First-principles data

r²SCAN+rVV10 with HSE06 band edges predicts that the TiO2-terminated SrTiO3(001) (cubic perovskite structure)–W(110) interface has an n-type Schottky barrier height of 0.149 eV.
r²SCAN+rVV10 predicts that Amm2 BaTiO3(100) on Pbca PdSe2(001) has a W_sep of 0.721 J m⁻², a closest atomic contact across the interface of 2.77 Å and an interfacial dipole shift of 0.298 eV.